Q: What does r2SCAN+rVV10 give for HfO2(111) (baddeleyite type) with a Pd(001) overlayer?
A: The separation between the metal and substrate slabs is 1.58 Å.

Q: What does r2SCAN+rVV10 give for Cd(0001) on HfO2(−111) (baddeleyite structure)?
A: The separation between the metal and substrate slabs is 2.46 Å.

Task: estimate the r2SCAN+rVV10 result for rutile-type ZnF2(100) with a Mo(110) overlayer (remark: the interface didn't stay intact).
Answer: separation between the metal and substrate slabs 1.36 Å

Task: estimate the r2SCAN+rVV10 result for GeO2(100) (rutile type) with a Cu3Au(111) overlayer.
Answer: separation between the metal and substrate slabs 2.23 Å